{"formula": "gas-phase reaction YCl3(py) → YCl3 + pyridine", "case": "py: pyridine", "xc": "ωB97M-V//PBE0-D3(BJ)", "remark": "not checked against measurements", "BDE at 298 K [kJ mol⁻¹]": 157.1, "ΔrG (298 K, 1 bar) [kJ mol⁻¹]": 113, "ΔrG (500 K, 1 bar) [kJ mol⁻¹]": 80, "ΔrG (700 K, 1 bar) [kJ mol⁻¹]": 48}
{"formula": "gas-phase reaction LaCp2(SiH3) → LaCp2 + SiH3", "xc": "PBE0-D3(BJ)", "remark": "not checked against measurements", "BDE at 298 K [kJ mol⁻¹]": 247.7, "entropy of reaction at 298 K and 1 bar [J/(mol K)]": 135}
{"formula": "the gas-phase reaction AlH2(vinyl) → AlH2 + vinyl", "xc": "PBE0-D3(BJ)", "remark": "not checked against measurements", "BDE at 298 K [kJ mol⁻¹]": 365.3, "entropy of reaction at 298 K and 1 bar [J/(mol K)]": 159}
{"formula": "gas-phase reaction ZnHI → ZnI + H", "xc": "ωB97M-V//PBE0-D3(BJ)", "BDE at 298 K [kJ mol⁻¹]": 323.4, "ΔrG (298 K, 1 bar) [kJ mol⁻¹]": 289, "ΔrG (500 K, 1 bar) [kJ mol⁻¹]": 266, "ΔrG (700 K, 1 bar) [kJ mol⁻¹]": 242}
{"formula": "gas-phase reaction S(OEt)2 → S(OEt) + OEt", "xc": "ωB97M-V//PBE0-D3(BJ)", "remark": "not checked against measurements", "BDE at 298 K [kJ mol⁻¹]": 264.0, "ΔrG (298 K, 1 bar) [kJ mol⁻¹]": 205, "ΔrG (500 K, 1 bar) [kJ mol⁻¹]": 163, "ΔrG (700 K, 1 bar) [kJ mol⁻¹]": 122}
{"formula": "gas-phase reaction GeMe3(OMe) → GeMe3 + OMe", "xc": "ωB97M-V//PBE0-D3(BJ)", "remark": "not checked against measurements", "BDE at 298 K [kJ mol⁻¹]": 384.8, "ΔrG (298 K, 1 bar) [kJ mol⁻¹]": 336, "ΔrG (500 K, 1 bar) [kJ mol⁻¹]": 301, "ΔrG (700 K, 1 bar) [kJ mol⁻¹]": 267}
{"formula": "gas-phase reaction In(OAc)3 → In(OAc)2 + OAc", "xc": "r2SCAN-D4//PBE0-D3(BJ)", "remark": "not checked against measurements", "BDE at 298 K [kJ mol⁻¹]": 367.8}
{"formula": "the gas-phase reaction Ga(CF3)3 → Ga(CF3)2 + CF3", "xc": "PBE0-D3(BJ)", "remark": "not checked against measurements", "BDE at 298 K [kJ mol⁻¹]": 269.4, "entropy of reaction at 298 K and 1 bar [J/(mol K)]": 190}
{"formula": "gas-phase reaction SiF4(NMe3) → SiF4 + NMe3", "xc": "CCSD(T)//PBE0-D3(BJ)", "remark": "not checked against measurements", "BDE at 298 K [kJ mol⁻¹]": 48.8}
{"formula": "gas-phase reaction Ca(guan)2 → Ca(guan) + guan", "case": "guan: N,N'-diisopropyl-2-dimethylamidoguanidinato", "xc": "PBE0-D3(BJ)", "remark": "not checked against measurements", "BDE at 298 K [kJ mol⁻¹]": 405.7, "entropy of reaction at 298 K and 1 bar [J/(mol K)]": 219}
{"formula": "gas-phase reaction ZnCl(Me-amd) → Zn(Me-amd) + Cl", "case": "Me-amd: N,N'-dimethylacetamidinato", "xc": "PBE0-D3(BJ)", "BDE at 298 K [kJ mol⁻¹]": 449.7, "entropy of reaction at 298 K and 1 bar [J/(mol K)]": 134}
{"formula": "the gas-phase reaction InF3(NH3) → InF3 + NH3", "xc": "CCSD(T)//PBE0-D3(BJ)", "BDE at 298 K [kJ mol⁻¹]": 139.3}
{"formula": "gas-phase reaction CCl2 → CCl + Cl", "xc": "r2SCAN-D4//PBE0-D3(BJ)", "BDE at 298 K [kJ mol⁻¹]": 328.6}
{"formula": "the gas-phase reaction MgI → Mg + I", "xc": "ωB97M(2)//PBE0-D3(BJ)", "remark": "not checked against measurements", "BDE at 298 K [kJ mol⁻¹]": 184.8}
{"formula": "the gas-phase reaction SiF3Br → SiF2Br + F", "xc": "ωB97M(2)//PBE0-D3(BJ)", "BDE at 298 K [kJ mol⁻¹]": 660.0}
{"formula": "the gas-phase reaction SiF2 → SiF + F", "xc": "ωB97M-V//PBE0-D3(BJ)", "BDE at 298 K [kJ mol⁻¹]": 647.5, "ΔrG (298 K, 1 bar) [kJ mol⁻¹]": 610, "ΔrG (500 K, 1 bar) [kJ mol⁻¹]": 583, "ΔrG (700 K, 1 bar) [kJ mol⁻¹]": 557}
{"formula": "gas-phase reaction Sn(SiH3)Cl3 → SnCl3 + SiH3", "xc": "PBE0-D3(BJ)", "BDE at 298 K [kJ mol⁻¹]": 259.9, "entropy of reaction at 298 K and 1 bar [J/(mol K)]": 162}
{"formula": "gas-phase reaction TaF4Cl → TaF4 + Cl", "xc": "r2SCAN-D4//PBE0-D3(BJ)", "BDE at 298 K [kJ mol⁻¹]": 424.0}
{"formula": "gas-phase reaction SbMe2(OSiMe3) → SbMe2 + OSiMe3", "xc": "ωB97M(2)//PBE0-D3(BJ)", "remark": "not checked against measurements", "BDE at 298 K [kJ mol⁻¹]": 371.5}
{"formula": "the gas-phase reaction BiH2Ph → BiH2 + Ph", "xc": "PBE0-D3(BJ)", "remark": "not checked against measurements", "BDE at 298 K [kJ mol⁻¹]": 236.1, "entropy of reaction at 298 K and 1 bar [J/(mol K)]": 154}
{"formula": "gas-phase reaction RuCpH(CO)2 → RuCpH(CO) + CO", "xc": "ωB97M(2)//PBE0-D3(BJ)", "remark": "this method missed its lab check", "BDE at 298 K [kJ mol⁻¹]": 248.0}
{"formula": "the gas-phase reaction ZrEt(NMe2)3 → Zr(NMe2)3 + Et", "xc": "PBE0-D3(BJ)", "remark": "not checked against measurements", "BDE at 298 K [kJ mol⁻¹]": 271.4, "entropy of reaction at 298 K and 1 bar [J/(mol K)]": 179}
{"formula": "gas-phase reaction BCl2(O2CH) → BCl2 + O2CH", "xc": "r2SCAN-D4//PBE0-D3(BJ)", "remark": "not checked against measurements", "BDE at 298 K [kJ mol⁻¹]": 484.9}
{"formula": "gas-phase reaction GeCl3 → GeCl2 + Cl", "xc": "r2SCAN-D4//PBE0-D3(BJ)", "BDE at 298 K [kJ mol⁻¹]": 208.6}
{"formula": "gas-phase reaction S(NEtMe)2 → S(NEtMe) + NEtMe", "xc": "PBE0-D3(BJ)", "remark": "not checked against measurements", "BDE at 298 K [kJ mol⁻¹]": 189.4, "entropy of reaction at 298 K and 1 bar [J/(mol K)]": 211}
{"formula": "gas-phase reaction Ag(mmp) → Ag + mmp", "case": "mmp: 1-methoxy-2-methyl-2-propoxo", "xc": "ωB97M-V//PBE0-D3(BJ)", "remark": "not checked against measurements", "BDE at 298 K [kJ mol⁻¹]": 216.0, "ΔrG (298 K, 1 bar) [kJ mol⁻¹]": 177, "ΔrG (500 K, 1 bar) [kJ mol⁻¹]": 150, "ΔrG (700 K, 1 bar) [kJ mol⁻¹]": 122}
{"formula": "gas-phase reaction Mg(allyl)2 → Mg(allyl) + allyl", "xc": "ωB97M(2)//PBE0-D3(BJ)", "remark": "not checked against measurements", "BDE at 298 K [kJ mol⁻¹]": 210.1}
{"formula": "the gas-phase reaction Ge(dmp)2 → Ge(dmp) + dmp", "case": "dmp: 3-dimethylaminopropyl", "xc": "ωB97M-V//PBE0-D3(BJ)", "remark": "not checked against measurements", "BDE at 298 K [kJ mol⁻¹]": 281.0, "ΔrG (298 K, 1 bar) [kJ mol⁻¹]": 213, "ΔrG (500 K, 1 bar) [kJ mol⁻¹]": 166, "ΔrG (700 K, 1 bar) [kJ mol⁻¹]": 119}
{"formula": "gas-phase reaction Ti(NH2)(OMe)3 → Ti(OMe)3 + NH2", "xc": "CCSD(T)//PBE0-D3(BJ)", "remark": "not checked against measurements", "BDE at 298 K [kJ mol⁻¹]": 338.9}
{"formula": "gas-phase reaction AlH2Br → AlH2 + Br", "xc": "ωB97M(2)//PBE0-D3(BJ)", "remark": "not checked against measurements", "BDE at 298 K [kJ mol⁻¹]": 435.2}
{"formula": "gas-phase reaction ZnMe(OSiH3) → Zn(OSiH3) + Me", "xc": "ωB97M(2)//PBE0-D3(BJ)", "remark": "the same calculation in ωB97M-V missed its lab check", "BDE at 298 K [kJ mol⁻¹]": 324.8}
{"formula": "the gas-phase reaction TiCl3(NEtMe) → TiCl3 + NEtMe", "xc": "ωB97M-V//PBE0-D3(BJ)", "remark": "not checked against measurements; unsure, as CCSD(T) disagrees", "BDE at 298 K [kJ mol⁻¹]": 281.1, "ΔrG (298 K, 1 bar) [kJ mol⁻¹]": 226, "ΔrG (500 K, 1 bar) [kJ mol⁻¹]": 188, "ΔrG (700 K, 1 bar) [kJ mol⁻¹]": 152}